First-principles data

gas-phase ligand exchange between Ti(N(CH3)2)4 and SiH2I2 giving Ti(N(CH3)2)3I and SiH2IN(CH3)2
functional: PBE0-D3(BJ)//ωB97X-D3(BJ)
remark: not checked against measurements; part of the path wasn't followed, so the barrier may be higher
ΔH‡(298 K) from separated reactants on the singlet surface: -16.8 kJ/mol

gas-phase formation of RhH(PF3)2 and SiCl(CH3)3 from RhCl(PF3)2 and SiH(CH3)3 via ligand exchange
functional: PBE0-D3(BJ)//ωB97X-D3(BJ)
remark: not checked against measurements; one step's saddle wasn't found in DFT
TS enthalpy at 298 K relative to separated reactants (singlet pathway, step 2 of 2): -68.4 kJ/mol

gas-phase formation of Ir(CH3)2F4 and Al(CH3)2F from Ir(CH3)F5 and Al(CH3)3 via ligand exchange
functional: ωB97M-V//ωB97X-D3(BJ)
remark: not checked against measurements; DFT didn't confirm the whole path; strong spin-orbit coupling is left out
relative enthalpy of the transition state at 298 K, quartet path, step 2/2, versus separated reactants: -296.5 kJ/mol

the gas-phase ligand exchange WOF4 + In(CH3)3 → WO(CH3)F3 + In(CH3)2F
functional: r2SCAN-D4//ωB97X-D3(BJ)
remark: not checked against measurements
TS enthalpy at 298 K relative to separated reactants (singlet pathway, step 1 of 2): -34.6 kJ/mol

gas-phase oxygen transfer Ru(cymene) + N2O → RuO(cymene) + N2, cymene: p-cymene
functional: PBE0-D3(BJ)//ωB97X-D3(BJ) (ωB97X-V for some structures)
remark: the same calculation in ωB97M-V missed its lab check on activation energies; a far lower saddle may exist
enthalpy change from the isolated reactants to the transition state of step 1 of 2 on the S = 1 surface at 298 K: -29.3 kJ/mol

the gas-phase ligand exchange In(CH3)3 + TiCl4 → In(CH3)2Cl + Ti(CH3)Cl3
functional: r2SCAN-D4//ωB97X-D3(BJ)
remark: not checked against measurements; part of the path wasn't followed, so the barrier may be higher
ΔH‡(298 K) from separated reactants on the singlet surface: -0.9 kJ/mol

gas-phase silylation Ni(dmap)2 + Si2H6 → Ni(SiH3)(dmap) + SiH3OCH(CH2N(CH3)2)(CH3), dmap: 1-dimethylamino-2-propoxide
functional: PBE0-D3(BJ)//ωB97X-D3(BJ)
remark: not checked against measurements; the saddle lies below the separated products; part of the path wasn't followed, so the barrier may be higher
triplet-path TS enthalpy at 298 K with respect to infinitely separated reactants: 12.2 kJ/mol

gas-phase formation of Ti(C2H5)(CH3)Cl2 and Zn(C2H5)Cl from Ti(CH3)Cl3 and Zn(C2H5)2 via ligand exchange
functional: ωB97M-V//ωB97X-D3(BJ)
remark: not checked against measurements; part of the path wasn't followed, so the barrier may be higher
ΔH‡(298 K) from separated reactants on the singlet surface: 0.3 kJ/mol